SnMoS4 [P-6m2], +1.5% biaxial strain in (0001), no Poisson relaxation; PBE+D3(BJ); mean distance to the nearest neighbour: 2.516 Å; shortest distance from Mo to its first shell of neighbours: 2.469 Å; longest distance from Mo to its first shell of neighbours: 2.469 Å
WGeSi [I4mm]; PET-MAD-S 1.6 (machine-learned potential); shear modulus (Hill average): 152.1 GPa; Young's modulus (Hill average): 359.5 GPa; elastic constant C11: 345.8 GPa; elastic constant C12: 106.5 GPa; elastic constant C13: 95.19 GPa; elastic constant C33: 412.4 GPa
wurtzite cadmium(II) selenide; PBEsol; density: 5.611 g/cm³; mean distance to the nearest neighbour: 2.638 Å; lattice constant a: 4.312 Å; lattice constant c: 7.036 Å; mean distance from the Se site to its 4 nearest neighbours: 2.640 Å; vs experimental value: density = 5.66 g/cm³ (cadmoselite, wurtzite type, X-ray density), a = 6.05 Å
WTiO4 [Cmmm]; r2SCAN; volume: 10.8 Å³ per atom
Pb2BeS2Se [P3m1]; PBEsol; volume: 22.9 Å³ per atom
Y3Si6N11 [P4bm]; PBE (remark: doubtful); electron effective mass: 1.04 electron masses
Mn2NAs [P-6m2]; LDA; magnetic moment: 0.57 μB per atom
cubic SrVO3 [Pm-3m], at 12 GPa; r2SCAN; density of states within about 0.2 eV of the Fermi level: 0.289 states/eV per atom; spin polarisation near the Fermi level: 73.60 %